DFT results

WC predicts that Ca1 F6 Ti1 in #225 ((001) plane strained biaxially by +1%) (remark: doubtful) has a hole effective mass (harmonic mean over directions) of 5.046 mₑ.

DFT (PBEsol) predicts that RbAlPH in P63mc has a hole effective mass (harmonic mean over directions) of 0.904 mₑ.